{"compound": "Au₇In₆Sn₂", "space_group": "R3", "system": "Sb dopant on a Sn site (10-fold site), 1-in-4 replacement", "method": "PBEsol", "remark": "doubtful", "substitution energy E_sub [eV]": 0.04}
{"compound": "Nb₃B₄", "space_group": "C2/m", "system": "vanadium dopant on a Nb site (7-fold site), 1-in-15 replacement", "method": "r²SCAN+SOC", "remark": "doubtful: it includes the strain energy of another functional's geometry", "substitution energy E_sub [eV]": 0.20}
{"compound": "MnIrCoSi", "space_group": "Imm2", "method": "r²SCAN", "magnetization M [μ_B/atom]": 1.25}
{"compound": "Cs2TlVSe4", "space_group": "I-42m", "system": "(100) surface, 4.2 Å film", "method": "r²SCAN", "ionization potential [eV]": 5.25}